Computed values

## Sc₃RuN (space group No. 221), (310) surface plane
DFT (r2SCAN) results
remark: perhaps lowered by a distortion
surface energy: 1.5 J m⁻²

## NiPdO3 (space group R-3), start: r²SCAN
G0W0 from r²SCAN results
Eg (G0W0/r2SCAN): 2.00 eV
smallest direct QP gap between same-spin bands from single-shot GW on r2SCAN: 2.07 eV
spin splitting of the conduction band edge (r2SCAN+G0W0): 0.00 eV
VBM spin splitting from G0W0 with an r2SCAN starting point: 0.00 eV

## tetragonal LaC2 (space group I4/mmm), gap: HSE06
Meep, on r²SCAN results
reticle-induced offset in best focus between two pitches: 14.0 nm
dense-line contrast of the mask: 100 %

## Ba₃Au₄Ga₄ (space group No. 71)
derived from Eliashberg theory (on r²SCAN's linear response, with PBEsol's spin-orbit correction) results
defect-free depairing current density jdp: 11 MA/cm²

## Ti₆MnFe₁₄Si₇ (space group No. 148)
DFT (r2SCAN) results
mean atomic volume: 11 A^3/atom

## Cu₄Hg₂Zn (space group No. 148)
DFT (r2SCAN) results
calculated band gap Eg: 0.0 eV

## Mg₂SnSiN₄ (space group No. 121)
DFT (r2SCAN) results
net magnetic moment μ: 0.0 Bohr magnetons per atom

## CuZnO₂ (space group No. 131), temperature: 300
hybrid DFT (HSE06) results
4ph share of heat-carrying phonon scattering at T = 300 K in HSE06: 8 %
phonon mean free path at 50% cumulative lattice thermal conductivity at 300 K (BTE, HSE06): 47.1 nm

## LiCu2O3 (space group Cc)
DFT (r2SCAN) results
shear modulus: 47 GPa
elastic modulus (E): 119 GPa

## InSbO4 (space group Cmmm)
r²SCAN+rVV10 results
bulk modulus B: 192 GPa

## Ta2WMoN2 (space group P4mm)
DFT (r2SCAN) results
enthalpy of formation: -0.9 eV atom⁻¹

## χ-WCo₃
DFT (r2SCAN) results
calculated density: 13.02 g/cc
energy relative to the most stable decomposition products: 88 meV/atom
cohesive energy: 5.45 eV atom⁻¹
DOS at the Fermi level: 0.67 per eV per atom

## LuAgMgTe₃ (space group No. 186), temperature: 600, bands: hse06, carriers: electrons, doping: 19
phonons at Γ and the response to a field (r²SCAN) results
AMSET input static dielectric constant ε0: 12.7
effective PO phonon energy ħω_PO: 19 meV

## Rb₃ReO₅ (space group No. 14), (210) surface plane
DFT (r2SCAN) results
remark: perhaps lowered by a distortion
surface energy: 0.3 J m⁻²

## Ga₂SiO₅ (space group No. 2), temperature: 300
DFT (r2SCAN) results
κph ∥ c (300 K, BTE, r2SCAN): 8.54 W/(m·K)

## Ga₅N₄ (space group No. 156)
DFT (r2SCAN) results
mean atomic volume: 12 A^3/atom

## Cu2ZnTiTe4 (space group P-42m), temperature: 900, bands: hse06, carriers: holes, doping: 19
phonons at Γ and the response to a field (r²SCAN) results
AMSET input static dielectric constant ε0: 9.2
effective PO phonon energy ħω_PO: 19 meV

## Tm₅Pb₂Ge₂ (space group No. 64)
DFT (r2SCAN) results
mean atomic volume: 26 A^3/atom

## Sn₂Ge₃SiO₁₂ (space group No. 35), (110) surface plane
DFT (r2SCAN) results
surface energy: 1.1 J m⁻²

## Sr₂LaAlGe₂O₉ (space group No. 156)
hybrid DFT (HSE06) results
calculated band gap Eg: 3.8 eV

## Cd₂Te₃O₈ (space group No. 5)
hybrid DFT (HSE06) results
calculated smallest direct band-gap energy Eg,dir: 4.58 eV

## vanadyl phosphate (VO(PO₄)) (space group No. 129)
DFT (r2SCAN) results
shear modulus: 40 GPa
elastic modulus (E): 99 GPa

## tungsten disilicide (WSi₂) (space group No. 70)
DFT (r2SCAN) results
calculated band gap Eg: 0.0 eV
lab value: WSi2 (hexagonal, P6222): band gap = 0.4 eV (film, resistivity vs temperature)

## gallium antimonide (GaSb)
r²SCAN+rVV10 results
calculated density: 5.59 g/cc
cohesive energy: 3.12 eV atom⁻¹
lab value: density = 5.65 g/cm³ (zinc blende), cohesive energy = 2.99 eV per atom (enthalpy of atomisation)

## TiGe (space group No. 62)
r²SCAN, harmonic results
lowest Γ-point optical phonon frequency (r2SCAN, negative if imaginary): 107 cm^-1
highest optical phonon frequency at the Gamma point calculated with r2SCAN without LO/TO splitting: 303 cm^-1
ω_min at cell-doubling q-points (r2SCAN, negative if imaginary): 76 cm^-1
max. imag. phonon freq. (r2SCAN, listed as negative, 0 if none): 0 cm^-1
highest phonon frequency calculated with r2SCAN: 307 cm^-1
average phonon frequency ⟨ω⟩ calculated with r2SCAN: 210 cm^-1

## Nb₄Tc₄H (space group No. 123)
DFT (r2SCAN) results
mean atomic volume: 15 A^3/atom

## Sr₃HgHf₂Zr₂O₁₂ (space group No. 1), temperature: 300
Boltzmann equation in PET-MAD, on a structure that the potential relaxed and DFT didn't results
off-diagonal fraction κOD/κL at 300 K (phonon Boltzmann transport, MLFF): 31.21 %
fractional four-phonon scattering rate Γ4/Γ_tot of heat-carrying phonons at 300 K from the Boltzmann transport equation (BTE) using an ML interatomic potential: 7.4 %
Λ50 at 300 K (phonon BTE, MLIP): 3.7 nm
κph(300 K) along a from Boltzmann transport with a machine-learned force field: 1.95 W/(m·K)
bb component of the lattice thermal conductivity tensor at 300 K (BTE with MLIP force constants): 2.02 W/(m·K)
c-axis κ_lat at 300 K from Boltzmann transport with a machine-learned force field: 1.93 W/(m·K)

## Ga₃Mo₄Se₁₀S (space group No. 150)
r²SCAN+rVV10 results
mean atomic volume: 22 A^3/atom

## KLa₂Mn₂O₇ (space group No. 139)
DFT (r2SCAN) results
shear modulus: 77 GPa
elastic modulus (E): 199 GPa

## PF₃·2HF (space group No. 1)
r²SCAN+rVV10 results
bulk modulus B: 11 GPa

## copper tantalum telluride (Cu₃TaTe₄) (space group No. 215), temperature: 300
Boltzmann equation in r²SCAN results
lattice thermal conductivity (κxx + κyy + κzz)/3 at 300 K (r2SCAN, BTE): 4.43 W/(m·K)
300 K lattice thermal conductivity (LTC) in the lowest-κ direction from r2SCAN Boltzmann transport calculations: 4.43 W/(m·K)
ratio of κL in the most conductive direction to that in the least conductive at 300 K (Boltzmann transport, r²SCAN): 1.00
mean relative spectral width of the phonon modes at 300 K from Boltzmann transport theory at the r²SCAN level: 1.27 %
wave-like tunneling fraction of the lattice thermal conductivity at 300 K from the Boltzmann transport equation with r2SCAN: 0.98 %

## Y2AsTe (space group R-3m), (10-17) surface
r²SCAN+rVV10 results
vacuum work function: 3.5 eV